formula & symmetry & case & theory & remark & result \\
\hline
SrCa2Te3 & Immm & La substituting for Ca & r2SCAN+rVV10 with HSE06 band edges & further charges may be stable & unpaired electrons (charge +1) 0.00; unpaired electrons (charge 0) 1 \\
PbSe & Cmcm & - & r2SCAN+rVV10 & - & layer thickness between outermost nuclei 2.82 Å; layer spacing in the crystal 6.00 Å; shortest contact between layers 3.79 Å \\
(001) YCuOTe surface & P4/nmm & a half-occupied layer of Cu termination above Te, from the bulk band edges & DFT-HSE06 & - & ionization potential 5.14 eV \\
(11-20) Bi3ScO6 surface & R-3 & Bi termination above O & DFT-r2SCAN & - & tensile surface stress averaged over directions 0.2 N/m \\
BiSF & Pnma & - & DFT-HSE06 & - & calculated layer band gap 3.26 eV \\
gupeiite (Fe3Si) & - & dilute solid solution of phosphorus & DFT-r2SCAN & it replaces Si; with a chemical potential of -0.62 eV for the replaced atom & heat of solution from its element -0.34 eV \\
(11-20) phenacite-type Li2MoO4 surface & - & O termination above 2 O & DFT-r2SCAN & - & surface energy 0.47 J/m² \\
beta-Ga2O3 & - & Zn substituting for Ga paired with an interstitial H atom & DFT-r2SCAN & - & binding energy (positive if they attract) (Zn_Ga(0) + H_i(+1) → Zn_Ga–H_i(+1)) 0.38 eV; binding energy (positive if they attract) (Zn_Ga(-1) + H_i(+1) → Zn_Ga–H_i(0)) 0.75 eV \\
(100) LiBa2ReN4 surface & P21/m & 2 N termination above Ba, from the bulk band edges & DFT-HSE06 & - & electron affinity 2.09 eV \\
Sc2SeS2 & Immm & interstitial Se, growth conditions giving the lowest defect formation energy & r2SCAN with HSE06 band edges & further charges may be stable & formation energy with Fermi level at valence band top (charge -2) 4.81 eV \\
(10-11) GdFe4B surface & P6/mmm & a half-occupied layer of Gd termination above Fe & DFT-r2SCAN & - & surface energy 2.17 J/m² \\
zinc-blende InP & F-43m & Ga on P's site & DFT-r2SCAN & Ga_P(+1) can rearrange into a lower defect & metastable transition level above valence band (+2/+1) -0.19 eV \\